First-principles data

HCOOH* dissociation into COOH* + H* on the Rh(111) surface at an acac coverage of 1.3 nm⁻², 1.57 nm² cell, acac: acetylacetonate / RPBE//rev-vdW-DF2 (remark: any barrier to entering the layer is left out) / energy of the activated complex relative to the reactant in the gas phase 0.74 eV